DFT results

* InLiSb (space group No. 216): r²SCAN, from the optical spectrum intraband plasma frequency 3.83 eV
* As₂Ru₂Yb (space group No. 139), wavelength: 633, thickness: 10: r²SCAN, from the optical spectrum intraband plasma frequency 3.44 eV